DFT results

With DFT (r2SCAN), we obtain for a (10-12) slab of strontium hexaaluminate (SrAl12O19) (top layer O (out of AlO), then a half layer of Al, AlO, O, 3 Al, Al2O8, O, 5 O, Sr, Al (out of AlO) and Al3O2, from the bulk band edges) an electron affinity of 0.92 eV.